The sulfur–hydrogen complex (S_N–H_i) in hexagonal GaN (in its lowest form at each charge) was studied in HSE06 (remark: the pair may not be bound; not checked against measurements), where its thermodynamic transition level ε(+2/0) relative to the valence band maximum at a hydrostatic volumetric strain of -1.5% equals 2.177 eV, its thermodynamic transition level ε(+2/0) relative to the valence band maximum at a hydrostatic volumetric strain of +1.5% equals 2.196 eV, its defect level E(+2/0) − Ev, (001) biaxial strain of -2% equals 2.104 eV, its defect level E(+2/0) − Ev, (001) biaxial strain of +2% equals 2.131 eV, its thermodynamic transition level (+2/0) relative to the valence band maximum, uniaxial stress along [100] giving -1% strain, energetically preferred orientation equals 2.143 eV and its thermodynamic transition level (+2/0) relative to the valence band maximum, uniaxial stress along [100] giving +1% strain, energetically preferred orientation equals 2.179 eV.
The sulfur–fluorine complex (S_C–F_i) in 4H-SiC (in its lowest form at each charge) was studied in HSE06 (remark: not checked against measurements), where its thermodynamic transition level ε(+1/0) relative to the valence band maximum at a hydrostatic volumetric strain of -1.5% equals 2.802 eV, its thermodynamic transition level ε(+1/0) relative to the valence band maximum at a hydrostatic volumetric strain of +1.5% equals 2.787 eV, its defect level E(+1/0) − Ev, (001) biaxial strain of -2% equals 2.728 eV, its defect level E(+1/0) − Ev, (001) biaxial strain of +2% equals 2.627 eV, its thermodynamic transition level (+1/0) relative to the valence band maximum, uniaxial stress along [100] giving -1% strain, energetically preferred orientation equals 2.729 eV and its thermodynamic transition level (+1/0) relative to the valence band maximum, uniaxial stress along [100] giving +1% strain, energetically preferred orientation equals 2.743 eV.
Within HSE06, the germanium–magnesium complex (Ge_Al–Mg_Al) in sapphire (Al2O3) (in its lowest form at each charge) (remark: the supercell may bias an open shell's anisotropy; not checked against measurements) is found to have a thermodynamic transition level ε(+1/0) relative to the valence band maximum at a hydrostatic volumetric strain of -1.5% of 0.174 eV, a thermodynamic transition level ε(+1/0) relative to the valence band maximum at a hydrostatic volumetric strain of +1.5% of 0.245 eV, a defect level E(+1/0) − Ev, (001) biaxial strain of +2% of 0.127 eV, a thermodynamic transition level (+1/0) relative to the valence band maximum, uniaxial stress along [100] giving -1% strain, energetically preferred orientation of 0.219 eV and a thermodynamic transition level (+1/0) relative to the valence band maximum, uniaxial stress along [100] giving +1% strain, energetically preferred orientation of 0.205 eV.
Al on Hf's site next to Sn on Hf's site in monoclinic HfO2 in P21/c (in its lowest form at each charge) was studied in HSE06 (remark: not checked against measurements), where its thermodynamic transition level ε(-1/-3) relative to the valence band maximum at a hydrostatic volumetric strain of -1.5% equals 4.630 eV, its thermodynamic transition level ε(-1/-3) relative to the valence band maximum at a hydrostatic volumetric strain of +1.5% equals 4.335 eV, its defect level E(-1/-3) − Ev, (001) biaxial strain of -2% equals 4.850 eV, its defect level E(-1/-3) − Ev, (001) biaxial strain of +2% equals 4.133 eV, its (-1/-3) charge transition level above the VBM at -1% strain under uniaxial stress along [100] equals 4.569 eV and its (-1/-3) charge transition level above the VBM at +1% strain under uniaxial stress along [100] equals 4.375 eV.
Within HSE06, the indium–zinc complex (In_Si–Zn_Si) in diamond cubic Si in No. 227 (in its lowest form at each charge) is found to have a thermodynamic transition level ε(0/-1) relative to the valence band maximum at a hydrostatic volumetric strain of -1.5% of 0.248 eV, a thermodynamic transition level ε(0/-1) relative to the valence band maximum at a hydrostatic volumetric strain of +1.5% of 0.253 eV, an Ev-referenced 0/-1 charge-state transition energy at -2% biaxial strain in the (001) plane, most favourable orientation of 0.214 eV, an Ev-referenced 0/-1 charge-state transition energy at +2% biaxial strain in the (001) plane, most favourable orientation of 0.126 eV, a thermodynamic transition level (0/-1) relative to the valence band maximum, uniaxial stress along [110] giving -1% strain, energetically preferred orientation of 0.179 eV and a thermodynamic transition level (0/-1) relative to the valence band maximum, uniaxial stress along [110] giving +1% strain, energetically preferred orientation of 0.241 eV.
Within HSE06, Ge on Al's site next to Mg on Al's site in wurtzite AlN in P63mc (in its lowest form at each charge) (remark: its two charges lie on unlike sites or axes; not checked against measurements) is found to have a thermodynamic transition level ε(+1/0) relative to the valence band maximum at a hydrostatic volumetric strain of -1.5% of 0.214 eV, a thermodynamic transition level ε(+1/0) relative to the valence band maximum at a hydrostatic volumetric strain of +1.5% of 0.244 eV, a defect level E(+1/0) − Ev, (001) biaxial strain of -2% of 0.292 eV, a defect level E(+1/0) − Ev, (001) biaxial strain of +2% of 0.149 eV, a thermodynamic transition level (+1/0) relative to the valence band maximum, uniaxial stress along [100] giving -1% strain, energetically preferred orientation of 0.244 eV and a thermodynamic transition level (+1/0) relative to the valence band maximum, uniaxial stress along [100] giving +1% strain, energetically preferred orientation of 0.210 eV.
N on O's site next to Zr on Si's site in α-quartz SiO2 in P3221 (in its lowest form at each charge) was studied in HSE06 (remark: the pair may not be bound; the supercell may bias an open shell's anisotropy; depends on the cell's size; not checked against measurements), where its thermodynamic transition level ε(+1/0) relative to the valence band maximum at a hydrostatic volumetric strain of -1.5% equals 1.765 eV, its thermodynamic transition level ε(+1/0) relative to the valence band maximum at a hydrostatic volumetric strain of +1.5% equals 1.640 eV, its defect level E(+1/0) − Ev, (001) biaxial strain of -2% equals 1.711 eV, its defect level E(+1/0) − Ev, (001) biaxial strain of +2% equals 1.632 eV, its thermodynamic transition level (+1/0) relative to the valence band maximum, uniaxial stress along [100] giving -1% strain, energetically preferred orientation equals 1.734 eV and its thermodynamic transition level (+1/0) relative to the valence band maximum, uniaxial stress along [100] giving +1% strain, energetically preferred orientation equals 1.724 eV.